With vdW-DF3-opt2, we obtain for SnCuHf (P4/nmm, tetragonal) a density of states within about 0.4 eV of the Fermi level of 0.418 states/eV per atom.
With HISS+SOC, we obtain for P on the C site in orthorhombic W₂C (P doping level: 25%) a density of states within about 0.4 eV of the Fermi level of 0.370 states/eV per atom.
With r2SCAN, we obtain for Ni₄Ta₅P₄ (P-1, triclinic) a density of states within about 0.4 eV of the Fermi level of 0.375 states/eV per atom.
Calculations on HfTaSe4 (P-3m1) with HSE06+D3(BJ) yield a density of states within about 0.4 eV of the Fermi level of 0.269 states/eV per atom.
With r2SCAN, we obtain for Pt₂Er Laves phase (remark: not the ground state) a density of states within about 0.4 eV of the Fermi level of 1.686 states/eV per atom, a spin polarisation near the Fermi level of -65.92 % and a largest spin moment on one atom of 2.772 μB.
Calculations on Mo₃WP₆Sb₂ (Cm, monoclinic) with LDA yield a density of states within about 0.4 eV of the Fermi level of 0.233 states/eV per atom.
Calculations on Cd substituting for Si in Hf2Si (I4/mcm) (25% Cd) with LAK yield a density of states within about 0.4 eV of the Fermi level of 0.595 states/eV per atom.
Calculations on Ru on the Fe site in FeSc₂C₂ (C2/m, monoclinic) (1 out of 6) with r2SCAN yield a density of states within about 0.4 eV of the Fermi level of 0.460 states/eV per atom, a spin polarisation near the Fermi level of -11.89 %, a net spin moment of the cell of 8.085 μB and a largest spin moment on one atom of 1.955 μB.
Calculations on GaIn₃MgBa (P3m1, trigonal) with r2SCAN yield a density of states within about 0.4 eV of the Fermi level of 0.476 states/eV per atom and an energy of mixing from BaMgGa4 and BaMgIn4 in the P6/mmm structure of 22.01 meV/atom.
Calculations on Zr on the Ta site (3-fold site) in MoNbTa₂C₃ (R3m, rhombohedral) (1 out of 8) with r²SCAN+rVV10 yield a density of states within about 0.4 eV of the Fermi level of 0.387 states/eV per atom.
With HSE06, we obtain for Ru₂LaGeSi (I4mm, tetragonal) a density of states within about 0.4 eV of the Fermi level of 0.350 states/eV per atom.
With r2SCAN, we obtain for Al₃Nb₅ (I4/mcm, tetragonal) a density of states within about 0.4 eV of the Fermi level of 0.682 states/eV per atom.